Calculated properties

adsorbate-free Mo(110), surface Mo atom (bonded to H and 10 Mo, and to C of the adsorbate; level with the adsorbate-free surface's top heavy atom) beside intact adsorbed (benzene)(1,3-cyclohexadiene)ruthenium, coverage 0.89 per nm²; r²SCAN on r²SCAN+rVV10 geometries (remark: partly dissociated, with a bond stretched by over 18%); Bader charge of Mo (ground state): 0.13 e; Bader charge of Mo (with the core hole, counting its charge): -0.31 e